DFT (PBEsol) gives a sheet of tin monoxide (SnO) (uniaxial strain of +0.5% parallel to the shortest primitive vector) an E_vac − E_CBM of 2.53 eV.